Computed values

Q: What does DFT-PBEsol give for AlGa6CN6 (#5) (middle pair) (remark: doubtful: the moment doesn't fit the electron count, so bands are partly filled on this k-mesh)?
A: The net spin magnetisation per cell is 1.132 μB and the max. atomic spin moment ms is 0.200 μB.

Task: estimate the DFT-r2SCAN result for Sr substituting for Ca in NiMgCaGe2 (#119) (1 in every 5 substituted).
Answer: a 4.142 angstrom, unit-cell edge length c 10.94 angstrom, average distance from the dopant site to its 16 nearest neighbors 3.324 angstrom and volume change per atom 1.474 %

Task: estimate the HSEsol result for the (11-20) surface plane of Al4RhYGe2 (#166) (6.1 Å thin film).
Answer: mean density of states in a window of roughly ±0.2 eV centred on EF 0.299 states/eV per atom

Task: estimate the DFT-PBEsol result for a neutral Mo vacancy in NiMo2Ti3 (#123) (24-atom supercell, referenced to the pure elements).
Answer: formation energy E_f 1.96 eV